With DFT-r2SCAN, we obtain for Al2TaNbO8 (Pnc2) (-0.75% biaxial strain in the (100) plane) a strain energy of 1.732 meV per atom and a ⟨σ_∥⟩ (tension positive) of -3.442 GPa.
With DFT-PBEsol, we obtain for NbTiN2 (P4/mmm) (+0.8% uniaxial strain along [001]) a strain energy of 1.036 meV per atom and a stress along the uniaxial loading direction (positive for tension) of 4.755 GPa.
With DFT-r2SCAN, we obtain for MnB2 (P6/mmm) (-3.6% biaxial strain in the (11-20) plane) (remark: not the ground state; doubtful) a strain energy of 21.19 meV per atom and a ⟨σ_∥⟩ (tension positive) of -12.08 GPa.
With SevenNet-l3i5 (machine-learned potential), we obtain for AgCu3Ni2Sn2 (Pm) (-1% biaxial strain in the (001) plane) a strain energy of 1.084 meV per atom and a ⟨σ_∥⟩ (tension positive) of -1.246 GPa.